- Ru(0001) with 1 ML of H in fcc sites, C atom (bonded to 2 H and 2 C; one of 2 alike) of intact adsorbed BuNH2, coverage 0.99 per nm²: r2SCAN on r2SCAN+rVV10 geometries ground-state QTAIM charge of C 0.03 e
- pristine TiN (100) facet, C atom (bonded to 3 H and In; one of 3 alike) of intact adsorbed InMe3, coverage 0.86 per nm²: r2SCAN on r2SCAN+rVV10 geometries ground-state QTAIM charge of C -0.41 e, full span of initial-state C 1s XPS shifts within the set of like atoms (highest − lowest) 0.14 eV